DFT results

HSE06 run on InAgTeS in Cc, Ag_In finished: transition level above valence band (-1/-2) = 0.80 eV, transition level below conduction band (-1/-2) = 0.36 eV
HSE06 run on Cu2SiSe3 in Cc, interstitial H finished: transition level above valence band (+1/-1) = 0.38 eV, transition level below conduction band (+1/-1) = 1.01 eV
r²SCAN+rVV10 with HSE06 band edges run on In₂Li₂SiSe₆ in Cc, Hᵢ finished: transition level above valence band (+1/-1) = 1.96 eV, transition level below conduction band (+1/-1) = 0.49 eV
r²SCAN with HSE06 band edges run on Al₂BaSb₂O₇ in R32, Sb_Al (remark: further charges may be stable) finished: transition level above valence band (+2/+1) = 1.08 eV, transition level below conduction band (+2/+1) = 3.36 eV, transition level above valence band (+1/0) = 1.50 eV, transition level below conduction band (+1/0) = 2.94 eV